DFT results

* V_N–H pair near the Al$_{2}$O$_{3}$/GaN(0001) heterointerface, N-face GaN(000-1)/Al$_{2}$O$_{3}$, interface no. 2, 0.9 Å on the GaN side: HISS (remark: one site in one model; includes a wider rearrangement of the stack; the passivant doesn't stay bonded at the defect; an unsure charge correction; not checked against measurements) final-minus-initial energy of the passivation reaction, exchanging atoms with molecular H$_{2}$, at E$_{F}$ = E$_{v}$ + E$_{g}$/2 of GaN 0.11 eV